Calculated properties

Crystal; Case; Theory; Remark; Log10 of the net rate per site in s⁻¹, ignoring competing reactions (150 °C); Log10 of the net rate per site in s⁻¹, ignoring competing reactions (250 °C); Log10 of the net rate per site in s⁻¹, ignoring competing reactions (350 °C)
amorphous SiO₂ surface with an OH density of 4.1 nm⁻²; "reaction O-H* + HfCp(OMe)3 → O-Hf(C5H5)(OMe)2* + MeOH (HfCp(OMe)3 = (cyclopentadienyl)trimethoxohafnium) at a full inhibitor layer of (dimethylamino)trimethylsilane (bound by SiMe3(NMe2) + H* → SiC3H9* + C2H7N; 2.8 per nm²), less one molecule per cell,, at a gas pressure of 10 Pa, in a 1.45 nm² simulation cell"; transition-state theory on optB88-vdW//r2SCAN+rVV10; "not checked against measurements; one patch of a glass that a learned potential made; the slab has a lower form; with estimated vibrations"; 4.0; 2.7; 1.4